When the bound P–vacancy pair, with the vacancy on the Ti site, in Ti-Al compound TiAl3 [I4/mmm] (P coordinated by 3 Ti and 9 Al, one Al displaced from its lattice site onto the Ti sublattice) is calculated with r2SCAN, the ħω_min of the three P normal modes (frozen host) is 21 meV, the intermediate ħω of the three localized P modes in a rigid host lattice is 33 meV and the ħω_max of the three P modes (fixed host) is 34 meV.
We ran r2SCAN on interstitial P in ZrSi2 [Cmcm] (another low site, P takes a site of Si and pushes that atom out, P next to 3 Si and 4 Zr, host Si displaced off the lattice sites, 0.36 Å from the nearest ideal Si site) and found that its ħω_min of the three P normal modes (frozen host) is 28 meV, its intermediate ħω of the three localized P modes in a rigid host lattice is 29 meV and its ħω_max of the three P modes (fixed host) is 41 meV.
We ran r2SCAN on P migration by the interstitial mechanism in PtAl2 [Fm-3m] (at rest P takes a site of Pt and pushes that atom out, at the highest saddle for diffusion in three dimensions, P next to 4 Al and 3 Pt, host Al displaced off the lattice sites) and found that its vibrational quantum of P for the lower of two modes orthogonal to the reaction coordinate (rigid host) is 35 meV and its higher vibrational energy ħω of P perpendicular to the migration path (host atoms fixed) is 43 meV.
We ran r2SCAN on a P_i center in TiC (titanium carbide) [Fm-3m] (most stable site, P takes a site of C and pushes that atom out, P next to 1 C and 6 Ti, host C displaced off the lattice sites) and found that its ħω_min of the three P normal modes (frozen host) is 51 meV, its intermediate ħω of the three localized P modes in a rigid host lattice is 54 meV and its ħω_max of the three P modes (fixed host) is 58 meV.